Simulation summary

We ran SevenNet-l3i5 (machine-learned potential) on Al<sub>10</sub>Cu<sub>2</sub>MoFeLa<sub>2</sub> [C2] and found that its transverse speed of sound in a polycrystal is 2.260 km/s and its elastic Debye temperature is 288.4 K.